Simulation summary

Calculations on Ca2InBr5 [Cmcm] with r²SCAN+rVV10 yield a mean Bader charge on calcium atoms of 1.56 e, a mean Bader charge on indium atoms of 0.76 e and a mean Bader charge on bromine atoms of -0.78 e.
With r²SCAN, we obtain for Cu3Se2Cl [Cc] a mean Bader charge on copper atoms of 0.56 e, a mean Bader charge on selenium atoms of -0.53 e and a mean Bader charge on chlorine atoms of -0.62 e.
With r²SCAN, we obtain for HfZrTiNiPd3As4 [Pm] a mean Bader charge on hafnium atoms of 1.79 e, a mean Bader charge on zirconium atoms of 1.64 e, a mean Bader charge on titanium atoms of 1.44 e, a mean Bader charge on nickel atoms of -0.16 e, a mean Bader charge on palladium atoms of -0.48 e and a mean Bader charge on arsenic atoms of -0.82 e.
Calculations on Ru2Pt [P-3m1] with r²SCAN yield a mean Bader charge on ruthenium atoms of 0.14 e and a mean Bader charge on platinum atoms of -0.28 e.
Calculations on Cs2LiY(BH4)6 [Fm-3] with r²SCAN yield a mean Bader charge on cesium atoms of 0.90 e, a mean Bader charge on lithium atoms of 0.93 e, a mean Bader charge on yttrium atoms of 2.13 e, a mean Bader charge on boron atoms of 1.81 e and a mean Bader charge on hydrogen atoms of -0.65 e.
With r²SCAN, we obtain for Rh2FeSi [Cmcm] a mean Bader charge on rhodium atoms of -0.78 e, a mean Bader charge on iron atoms of 0.70 e and a mean Bader charge on silicon atoms of 0.86 e.
With r²SCAN, we obtain for Zr2Au3Al [Fmmm] a mean Bader charge on zirconium atoms of 1.45 e, a mean Bader charge on gold atoms of -1.42 e and a mean Bader charge on aluminum atoms of 1.37 e.
With r²SCAN, we obtain for SrNi2Al9 [I41/amd] a mean Bader charge on strontium atoms of 1.28 e, a mean Bader charge on nickel atoms of -2.66 e and a mean Bader charge on aluminum atoms of 0.45 e.